Simulation summary

rMS-RPBEl gives tetragonal As1 Na1 O1 Sr2 [P4/mmm] a calculated minimum direct band gap of 0.915 eV.

HSE06 gives YZr2Rh3 [P4/mmm] a mean atomic volume of 18.5 Å3/atom.

PBEsol+SOC predicts that PtB [P63/mmc] has an E_form of 0.05 eV atom⁻¹.

MACE-MPA-0+D3(BJ) (machine-learned potential) predicts that orthorhombic As2 Ba1 Ca1 Zn1 [Cmc21] has a Hill-averaged shear modulus GH of 29.57 GPa, a VRH-averaged elastic modulus E of 74.61 GPa, a highest Γ-point phonon frequency of the simulation cell of 247.0 cm^-1, a Hill-averaged Poisson ratio of 0.262, an isotropic aggregate VP of 4.281 km s⁻¹ and a transverse sound velocity vt of the polycrystalline aggregate of 2.433 km s⁻¹.